Simulation summary

crystal & space group & case & functional & remark & result & lab value \\
\hline
PbSnS₂ & Pmc2₁ & temperature: 600, bands: hse06, carriers: electrons, doping: 19 & phonons at Γ and the response to a field (r2SCAN+rVV10) & - & ε_s (AMSET input) 33.9; polar phonon effective energy ħω_eff 27 meV & - \\
KHg₂F₅(010) & P2₁/c & - & r²SCAN & - & surface energy per unit area 0.35 J/m² & - \\
Cu2OF2 & Fddd & - & HSE06 & - & V/N 15.6 Å³/atom & - \\
GePoO₄ & I4₁/a & - & r²SCAN & - & V/N 11.8 Å³/atom & - \\
forsterite (Mg₂SiO₄) & Pnma & - & DD-r2SCANH & - & calculated band-gap energy 9.03 eV & band gap = 8.4 eV (forsterite, single crystal) \\
PaCuGe & P6₃/mmc & - & r²SCAN & - & bulk modulus B 135 GPa & - \\
YSiS₃ & R3̄ & - & r2SCAN with independent particles and HSE06's gap, where absorption reaches 1 per μm & by direct transitions alone, 0.07 eV above the indirect gap & photon energy at α = 1 × 10⁴ cm⁻¹ 2.34 eV & - \\
Os3Te2Se4 & Pbca & - & r2SCAN+rVV10 & - & density ρ 10.96 g cm⁻³; decomposition energy (negative if stable) 84 meV/atom; cohesive energy per atom 4.78 eV per atom & - \\
MgCrRhS4 & Imma & (110) surface & r²SCAN & - & surface energy per unit area 0.85 J/m² & - \\
ordered Cd₀.₃₇₅Zn₀.₆₂₅Br₂(121) & C2 & - & r²SCAN & - & surface energy per unit area 0.16 J/m² & - \\
WPtP(001) & Pnma & - & PBEsol & - & WF 5.09 eV & - \\
Ag₂GaVO₂(AsO₄)₂(100) & Pna2₁ & - & r2SCAN+rVV10 & - & surface energy per unit area 0.67 J/m² & - \\